Calculated properties

When the (010) surface of GaAl3P2Sb2 (space group Cm) (4.1 Å film) is calculated with DFT (PBEsol), the CBM depth below vacuum is 3.82 eV.
We ran DFT (PBEsol) on the (1 0 0) face of UFe2CSi (space group Cmcm) (7.3 Å slab) and found that its N(E) within ~0.2 eV of E_F is 1.334 states/eV per atom, its spin polarisation near the Fermi level is 30.71 % and its largest local magnetic moment (spin contribution) is 1.615 μ_B.
We ran DFT (r2SCAN) on the (110) surface of PdAu4Ag4 (space group I4/mmm) (12.2 Å film) and found that its average nearest-neighbor distance is 2.848 angstrom, its height difference between the highest and lowest nuclei in the film is 10.22 angstrom and its minimum distance between any two atoms is 2.827 angstrom.
We ran DFT (PBEsol) on the (1 1 0) face of Cs2Ga2As2O (space group C2/m) (3.8 Å slab) and found that its specific surface energy is 0.30 J/m2.